{"compound": "trigonal GaAlAs2", "space_group": "P3m1, No. 156", "system": "-0.8% equibiaxial strain in (0001)", "method": "PBE+D3(BJ)", "energy relative to the unstrained cell [meV/atom]": 1.608, "mean in-plane stress, positive in tension [GPa]": -1.353}
{"compound": "ε-iron monosilicide", "space_group": "P213, No. 198", "system": "uniaxial [111] strain of -3%", "method": "GGA-PBE", "remark": "doubtful: the gap is so narrow that the bands may be crossed or inverted", "computed band gap [eV]": 0.11, "experiment": "unstrained FeSi (B20, P213): band gap = 0.05 eV (at low temperature, approximate)"}